Computed values

- ZnRu2Mo (Fm-3m): r²SCAN interband ε2 (3 eV) 44, interband ε2 (5 eV) 11
- Zn4Ag2Pd2Ba3 (P-3m1): r²SCAN interband ε2 (3 eV) 7.8, interband ε2 (5 eV) 2.2
- Co2CaSi2N (I4/mmm): r²SCAN interband ε2 (3 eV) 10, interband ε2 (5 eV) 4.4
- Ti6C2O (P42/mnm): r²SCAN interband ε2 (0.5 eV) 35, interband ε2 (0.75 eV) 25, interband ε2 (1 eV) 25, interband ε2 (1.25 eV) 22, interband ε2 (1.5 eV) 20, interband ε2 (2 eV) 16